{"formula": "K2CdCl4", "sg": "C2/m", "case": "(100) surface, 17.2 Å film", "xc": "r²SCAN-L", "remark": "doubtful: it includes the strain energy of another functional's geometry", "surface energy [J/m²]": 0.22}
{"formula": "Al1 Au1", "sg": "Pnma", "case": "(010) face, thickness t = 8.8 Å", "xc": "r²SCAN+SOC", "surface energy [J/m²]": 1.25}
{"formula": "α-YC2", "case": "(001) face, thickness t = 9.2 Å", "xc": "LDA", "remark": "doubtful: it includes the strain energy of another functional's geometry", "surface energy [J/m²]": 1.36}
{"formula": "Be3N2", "sg": "P63/mmc", "case": "(10-10) surface, 4.9 Å film", "xc": "r²SCAN+D3(BJ)-ATM", "surface energy [J/m²]": 2.00}